Calculated properties

With r2SCAN, we obtain for a Si vacancy near the interface of SiO2 on Si0.75Ge0.25(110) strained to Si (2.9 Å into the Si0.75Ge0.25 from interface 1) (remark: one site in one model; a metastable level in HSE06; includes a wider rearrangement of the stack; the carrier is trapped on other atoms nearby; its rebonding leaves an atom further out short of a bond; the same calculation in HSE06 missed its lab check) a defect transition level (0/-1) above E_V of Si0.75Ge0.25 of 0.54 eV.